Calculated properties

compound & symmetry & functional & remark & heat of formation [eV atom⁻¹] \\
\hline
C26H12Cl4GaS14 & P21/m & PET-OMAD-S (machine-learned potential) & doubtful: it includes the strain energy of another functional's geometry & 0.03 \\